DFT results

amorphous InGaZnO4 of low density (5.53 g/cm³), O atom (bonded to 2 In and 2 Zn at 1.96 to 2.16 Å), defect-free, quenched sample 2 by r²SCAN (remark: such values missed their lab check; a learned potential made the glass) -> electric quadrupole coupling constant C_Q of the O-17 nucleus 1.81 MHz, asymmetry parameter of the nuclear quadrupole interaction 0.41